{"compound": "free-standing Hf0.5Zr0.5O2 slab (parent phase: polar orthorhombic Pca21, orientation: (101), cation layers: 8)", "system": "polar axis: c, ordering: alternate Hf and Zr planes, adsorbate loading per face: 3 NH3 per 37 Å²", "method": "r²SCAN+rVV10", "remark": "not checked against measurements; it may have no barrier to the lower form; only metastable", "mean bond length of O bound to 3 cations (at the polarization's negative face) [Å]": 2.11, "mean Bader charge of O bound to 3 cations (at the polarization's negative face) [e]": -1.32, "mean bond length of OH bound to 1 cation (at the polarization's negative face) [Å]": 2.15, "mean Bader charge of OH bound to 1 cation (at the polarization's negative face) [e]": -0.73}
{"compound": "amorphous In-Ga-Zn oxide (In:Ga:Zn = 5:1:3)", "system": "In atom (with a share of the trapped electrons; neighbours O at 2.15, 2.26, 2.27, 2.31 and 2.49 Å; nearest metal Zn at 2.87 Å; 2.91 Å from the defect) at interstitial H (charge -1; as a hydroxyl; nearest metals Zn at 2.3 Å, Zn at 2.4 Å, In at 2.5 Å, Zn at 2.7 Å and Ga at 2.8 Å)", "method": "LAK ΔSCF on r²SCAN geometries", "remark": "not checked against measurements; a learned potential made the glass; the structure isn't a minimum in HSE06; it may ionize in a larger cell; metals trap two of the electrons, and in HSE06 such forms are almost never as stable as charge +1; includes a lasting rearrangement of the glass; without the cell's charged background, about 0.2 eV higher per unit of positive charge", "core-level In 3d binding-energy shift (relative to its element's mean in the defect-free film) [eV]": -0.57}
{"compound": "the aqueous oxidation of the Ge-Ge bond of GeH(GeH3)(OH)-GeH3 (a cluster model of germanium) by H2O2 with HF", "system": "3 further explicit waters, etchant at 1 mol/L, its parts already together, multistep oxidation", "method": "r²SCAN-D4/SMD//B3LYP-D4", "remark": "this method missed its lab check; the change with temperature is unreliable; ωB97M-V's barriers for Ge and SiGe are far above those from measured etch rates", "log10 of the Eyring rate per bond in s⁻¹ (80 °C, 1 mol/L of preassociated etchant)": -2.2}
{"compound": "hafnium mononitride", "space_group": "Fm-3m", "system": "vacancy-mediated bismuth diffusion, N sublattice, paired with V_N, rich limits at the elemental references or the onset of spontaneous vacancy formation, other compounds not considered", "method": "PBEsol on r²SCAN geometries", "remark": "the same calculation in r2SCAN missed its lab check; diffusion in real samples may be far faster", "activation energy of diffusion with equilibrium vacancies (Hf-rich) [eV]": 2.83, "activation energy of diffusion with equilibrium vacancies (N-rich) [eV]": 4.73}
{"compound": "Ta4N5", "space_group": "I4/m", "system": "substitutional titanium impurity at the tantalum site (TiTa)", "method": "r2SCAN", "remark": "not checked against measurements", "solution energy (against bulk Ti and bulk Ta) [eV]": -1.54}
{"compound": "zinc blende gallium(III) arsenide", "system": "iron in an interstitial position (Fe_i), charge +2, spin 2, about C3v symmetry, nucleus: As with 4 Ga at 2.51 to 2.52 Å and 1 Fe at 2.61 Å, 2.61 Å from the atom with the most spin", "method": "PBEsol on HSE06 geometries", "remark": "rough, as it's sensitive to the k-mesh", "quadrupole coupling eQVzz/h of ⁷⁵As [MHz]": -5.80}
{"compound": "Pb2ZrTiO6", "space_group": "R3m", "system": "Ge on Ti's site", "method": "r2SCAN", "remark": "this charge state isn't settled", "Bader charge of the Ge atom (defect charge +2) [e]": 2.56}
{"compound": "hafnium dioxide", "space_group": "Pca2_1", "system": "zirconium–carbon complex (ZrHf–CO), charge +1, spin 1/2, on the O site with 4 Hf at a mean 2.18 Å, about C1 symmetry, nucleus: Hf with 6 O at 2.02 to 2.35 Å and 1 C at 2.52 Å, 2.52 Å from the atom with the most spin", "method": "r²SCAN on HSE06 geometries", "remark": "the electron may be partly the host's own", "net spin on the atom (in its Voronoi cell) [electrons]": 0.037}
{"compound": "Σ5 (210)[001] symmetric tilt coincidence-site-lattice boundary in CsCl-type RuAl with Ni occupying the Ru site", "system": "solute swapped for a Ru atom 1.6 Å from the plane of the boundary, one per 1.19 nm² of boundary area", "method": "r2SCAN", "remark": "not checked against measurements", "segregation energy from a substitutional site in bulk RuAl (negative if bound) [eV]": 0.25}
{"compound": "4H-silicon carbide", "system": "titanium–gallium complex (TiSi–GaSi), 4H polytype, charge 0, spin 1/2, on the hexagonal site of Si and the quasi-cubic site of Si, about Cs symmetry, nucleus: Ti with 4 C at 1.97 to 2.01 Å, part of the defect, 3.7 Å from the atom with the most spin", "method": "HSE06", "remark": "probably depends on the cell's size", "net spin on the atom (in its Voronoi cell) [electrons]": -0.001, "net d spin on the atom (in its PAW sphere) [electrons]": -0.001}
{"compound": "tetragonal (P42/nmc) ZrO2 with Al on 12.5% of the cation sites and compensating vacancies on 3.12% of the O sites", "system": "clamped to the polar phase's (111) plane at +2% biaxial strain, in its own lowest orientation, one quasi-random Zr28Al4O62 cell", "method": "r²SCAN+rVV10", "remark": "the tetragonal cell is distorted, and is tetragonal only on average", "effective coordination number of Al": 4.4, "mean bond length of Al [Å]": 1.838, "effective coordination number of Zr": 6.4, "mean bond length of Zr [Å]": 2.145, "effective coordination number of O": 3.0, "mean bond length of O [Å]": 2.091}
{"compound": "Sc2O3 in non-crystalline form", "system": "one N2 molecule, lowest-energy site in one cell, centered 1.81 Å from the nearest atom of the pristine glass, shortest contact N–Sc 2.25 Å", "method": "PBE0-D3(BJ) on r²SCAN+rVV10 geometries", "remark": "not checked against measurements; a learned potential made the glass; bonds of the glass change; for the intact gas, which may also react with the glass", "solution energy (from the free gas, negative if bound) [eV]": 2.41}